First-principles data

With PBE0-D3(BJ) on r2SCAN+rVV10 geometries, we obtain for one H2 molecule in amorphous phase of ZrSiO4 (at one cell's bottleneck, in a ring of 2 Zr, 3 Si and 5 O atoms, centred 1.96 Å from the nearest atom of the undisturbed glass, closest contact H to O 2.12 Å) (remark: not checked against measurements; a learned potential made the glass) a permeation barrier (highest point on the lowest-barrier path through the glass, relative to the free gas) of 0.73 eV and a migration energy Em (deepest site to the peak of the lowest-barrier path across the glass) of 0.84 eV.
Calculations on one Kr atom in amorphous phase of MgAl2O4 (at one cell's bottleneck, in a ring of 4 Al, 2 Mg and 6 O atoms, centred 1.55 Å from the nearest atom of the undisturbed glass, closest contact Kr to Al 2.59 Å) with rev-vdW-DF2 on r2SCAN+rVV10 geometries (remark: not checked against measurements; a learned potential made the glass; bonds of the glass change; a lower path may be missing) yield a permeation barrier (highest point on the lowest-barrier path through the glass, relative to the free gas) of 5.21 eV and a migration energy Em (deepest site to the peak of the lowest-barrier path across the glass) of 4.16 eV.
Calculations on one triplet O2 molecule in amorphous Al3O3N (at one cell's bottleneck, centred 1.4 Å from the nearest atom of the undisturbed glass, closest contact O to Al 1.93 Å) with PBE0-D3(BJ) on r2SCAN+rVV10 geometries (remark: not checked against measurements; a learned potential made the glass; bonds of the glass change; the search can miss sites where the gas takes an electron or reacts; for the intact gas, which may also react with the glass; the gas reacts beyond the saddle; the gas is partly an ion, which semilocal DFT favours; some of the gas's spin passes to the glass; a lower path may be missing) yield a permeation barrier (highest point on the lowest-barrier path through the glass, relative to the free gas) of 5.31 eV and a migration energy Em (deepest site to the peak of the lowest-barrier path across the glass) of 3.64 eV.
Calculations on one triplet O2 molecule in amorphous Si44O66 cell representing SiOₓ at x = 1.5 (at one cell's bottleneck, in a ring of 6 Si and 6 O atoms, centred 1.99 Å from the nearest atom of the undisturbed glass, closest contact O to O 2.37 Å) with r2SCAN+rVV10 (remark: not checked against measurements; the glass is a bond-switching model; the search can miss sites where the gas takes an electron or reacts) yield a permeation barrier (highest point on the lowest-barrier path through the glass, relative to the free gas) of 1.08 eV, a migration energy Em (deepest site to the peak of the lowest-barrier path across the glass) of 1.40 eV and a ΔZPE (permeation barrier) of 0.06 eV.
Calculations on one H2 molecule in amorphous phase of GeO2 (at one cell's bottleneck, in a ring of 7 Ge and 7 O atoms, centred 2.31 Å from the nearest atom of the undisturbed glass, closest contact H to O 2.49 Å) with r2SCAN on r2SCAN+rVV10 geometries (remark: not checked against measurements; a learned potential made the glass; one of the path's saddles is unconfirmed, so the barrier may be too low) yield a permeation barrier (highest point on the lowest-barrier path through the glass, relative to the free gas) of 0.22 eV and a migration energy Em (deepest site to the peak of the lowest-barrier path across the glass) of 0.26 eV.
Calculations on one CO molecule in amorphous TiSi2O6 (at one cell's bottleneck, in a ring of 3 Ti, 4 Si and 7 O atoms, centred 1.93 Å from the nearest atom of the undisturbed glass, closest contact C to O 2.40 Å) with r2SCAN on r2SCAN+rVV10 geometries (remark: not checked against measurements; a learned potential made the glass) yield a permeation barrier (highest point on the lowest-barrier path through the glass, relative to the free gas) of 1.01 eV and a migration energy Em (deepest site to the peak of the lowest-barrier path across the glass) of 1.16 eV.
Calculations on one CH4 molecule in hydrogenated amorphous silicon carbonitride (SiCN:H) with 21% H (modelled as Si46N32C26H28) (at one cell's bottleneck, in a ring of 9 Si, 4 C and 5 N atoms, centred 1.18 Å from the nearest atom of the undisturbed glass, closest contact H to H 1.65 Å) with r2SCAN on r2SCAN+rVV10 geometries (remark: not checked against measurements; the glass is a bond-switching model; for the intact gas, which may also react with the glass) yield a permeation barrier (highest point on the lowest-barrier path through the glass, relative to the free gas) of 3.21 eV and a migration energy Em (deepest site to the peak of the lowest-barrier path across the glass) of 2.67 eV.
Calculations on one N2 molecule in amorphous phase of CaMgSi2O6 with r2SCAN+rVV10 (remark: not checked against measurements; a learned potential made the glass; in some cells a lower path may be missing) yield a median activation energy of permeability for 5 model cells (peak of the lowest-barrier path across the glass, gas-phase reference) of 1.92 eV, a permeation barrier including zero-point energy, from the gas phase to the top of the easiest path through the glass (median over 5 cells) of 1.99 eV, an overall diffusion barrier along the optimal minimum-energy path (MEP) through the glass, referenced to the lowest-energy site (5-cell median) of 2.03 eV and an E_top − E_site for diffusion, ZPE included (highest point of the easiest path through the glass above the lowest-energy site, 5-cell median) of 2.04 eV.
With r2SCAN on r2SCAN+rVV10 geometries, we obtain for one Ar atom in amorphous phase of SnO2 (remark: not checked against measurements; a learned potential made the glass; in some cells a lower path may be missing, or what the saddle joins is unconfirmed, or the top is approximate, as no saddle converged) a median activation energy of permeability for 5 model cells (peak of the lowest-barrier path across the glass, gas-phase reference) of 5.33 eV and an overall diffusion barrier along the optimal minimum-energy path (MEP) through the glass, referenced to the lowest-energy site (5-cell median) of 3.21 eV.
With r2SCAN+rVV10, we obtain for one Ar atom in amorphous phase of Hf2Si2O5N2 (at one supercell's bottleneck, with a closest Ar–O contact of 2.51 Å and its centre 1.04 Å from the nearest atom of the empty host) (remark: not checked against measurements; a learned potential made the glass; bonds of the glass change; what the saddle joins is unconfirmed; the top is approximate, as no saddle converged) a permeation barrier (highest point on the lowest-barrier path through the glass, relative to the free gas) of 4.53 eV, a migration energy Em (deepest site to the peak of the lowest-barrier path across the glass) of 4.88 eV and a ΔZPE (permeation barrier) of 0.04 eV.
Calculations on one Ne atom in amorphous phase of MgSiO3 (at one cell's bottleneck, in a ring of 2 Mg, 3 Si and 5 O atoms, centred 2.03 Å from the nearest atom of the undisturbed glass, closest contact Ne to O 2.31 Å) with r2SCAN+rVV10 (remark: not checked against measurements; a learned potential made the glass; bonds of the glass change) yield a permeation barrier (highest point on the lowest-barrier path through the glass, relative to the free gas) of 1.30 eV, a migration energy Em (deepest site to the peak of the lowest-barrier path across the glass) of 1.35 eV and a ΔZPE (permeation barrier) of 0.04 eV.
Calculations on one H2 molecule in amorphous phase of Ta3N5 (at one cell's bottleneck, in a ring of 4 Ta and 4 N atoms, centred 1.9 Å from the nearest atom of the undisturbed glass, closest contact H to N 1.90 Å) with r2SCAN+rVV10 (remark: not checked against measurements; a learned potential made the glass; bonds of the glass change; for the intact gas, which may also react with the glass) yield a permeation barrier (highest point on the lowest-barrier path through the glass, relative to the free gas) of 1.53 eV, a migration energy Em (deepest site to the peak of the lowest-barrier path across the glass) of 1.65 eV and a ΔZPE (permeation barrier) of 0.19 eV.